A carbon–zirconium defect pair (C_N–Zr_Al) in AlN (aluminium nitride) (charge +1, spin 1/2, about C3v symmetry, nucleus: Al with 3 N at 1.87 to 1.89 Å and 1 C at 1.97 Å, 1.97 Å from the atom with the most spin, mean of 3 alike) was studied in r²SCAN on HSE06 geometries, where its quadrupole coupling constant CQ(²⁷Al) equals 2.61 MHz and its spin density integrated over the atom's Voronoi cell equals 0.003 electrons.